At the r2SCAN level, GaAlZn2Au4La2 [C222, #21] (strained +1.8% in shear between [100] and [010]) (remark: doubtful: the k-mesh, or the interpolation on it, may be too coarse) shows a shortest distance from La to its first shell of neighbours of 3.340 Å.